compound  case  method  remark  result
thermal ALD of ZrAl3 on Al-terminated D023-ZrAl3(110) from Zr(N(CH3)2)4, then AlI3, then H2  doses: 10 Pa for 2 s then 100 Pa for 10 s then 100 Pa for 10 s, with 5 s purges  a mean-field microkinetic model on optB88-vdW//rev-vdW-DF2 (worse than guessing on published processes)  this model missed its lab check; growth from the precursor alone may be false; the model has no sink for the precursor's carbon, so any that stays limits growth; saturation is unsure, as dense layers rebuild the surface; etching, with solid C favoured; that may be false, as this functional puts deposition too far uphill; the amount may depend on the film's assumed reach; the precursor alone deposits more if its residues can form a compound; etching may be this functional's error  net growth per cycle (GPC) of Al at 400 °C -11 atoms/nm²; net growth per cycle (GPC) of Zr at 400 °C -3.8 atoms/nm²
thermal ALD of CuAl on Al/Cu-terminated η2-CuAl(001) (axes b < c < a) from [Cu(Me-amd)]2, then AlI3, then H2  doses: 10 Pa for 2 s then 100 Pa for 10 s then 100 Pa for 10 s, with 5 s purges, Me-amd: N,N'-dimethylacetamidinate  a mean-field microkinetic model on optB88-vdW//rev-vdW-DF2 (worse than guessing on published processes)  this model missed its lab check; growth from the precursor alone may be false; the precursor already loosens a ligand as it lands; the model has no sink for the precursor's carbon, so any that stays limits growth; unlimited, CVD-like growth from an endless supply of gas, off the film's composition, with solid C favoured  net growth per cycle (GPC) of Al at 400 °C 0.00 atoms/nm²; net growth per cycle (GPC) of Cu at 400 °C 140 atoms/nm²